(NH4)2Mn3(P2O7)2·2H2O (P21/c) | r2SCAN+U+rVV10 | electron m* at 19° relative to [101̄] 0.48 m_0 | m_e*[010] 0.49 m_0 | electron m* at 18° relative to [101] 0.50 m_0
Cs2KTiF6 (Immm) | r2SCAN+U | average electron effective mass 21.00 m_0
Y5Si2Sb (I4/mcm) | r2SCAN | ΔH_f -0.86 eV/atom
Fe₈HfMg₃ (No. 160) | r2SCAN | Hf magnetic moment -0.64 μ_B
Cs2Cd3Br8 (C2/m) | r2SCAN+SOC | hole-band spin splitting 0.00 meV | α (VB spin splitting) 0.00 eV Å | conduction-electron spin splitting 0.00 meV | CB spin-splitting coefficient α 0.00 eV Å
Br₂ClLa (No. 11) | r2SCAN+rVV10 | shear elastic modulus 17.9 GPa | Young modulus 45.8 GPa | Poisson's ratio ν 0.28 | theoretical density 4.75 g/cm³ | incompressibility K 33.5 GPa | universal anisotropy factor A_U 0.81
CuPd₂Pt₂ (No. 71) | r2SCAN | incompressibility K 211 GPa
FeMnNpU (No. 216) | r2SCAN | ε_2^inter(0.5 eV) 75 | ε_2^inter(0.75 eV) 54 | ε_2^inter(1 eV) 41 | ε_2^inter(1.25 eV) 46 | ε_2^inter(1.5 eV) 55 | ε_2^inter(2 eV) 47
BaSrCa2In2 (P-3m1) | r2SCAN | density of states at the Fermi level 0.77 per eV per atom
Sn (I41/amd) | r2SCAN | (ρλ)_max (worst transport axis) 8.27 ×10⁻¹⁶ Ω m²
Al₆Fe₅Zn (No. 65) | r2SCAN | average QTAIM charge of Fe -1.06 e | average QTAIM charge of Zn -0.66 e | average QTAIM charge of Al 0.99 e
ScWMn4 (F-43m) | r2SCAN | elastic constant C11 182 GPa | elastic constant C12 48.7 GPa | elastic constant C44 78.8 GPa